Formula	Case	Functional	Remark	Energy of the saddle point relative to the starting site, without zero-point energy [eV]
diffusion of subsurface C toward the Ni/Si-terminated NiSi(010) surface	axis setting b < a < c, 1.7 C atoms nm⁻², from the most stable site in the 2.15–4.3 Å depth window to that in the 0–2.15 Å window	rev-vdW-DF2	not checked against measurements; metastable, as a structure with a displaced host atom lies lower; the saddle leads to a state with a displaced host atom; not the effective barrier, as the route passes a lower minimum that would trap the atom	0.43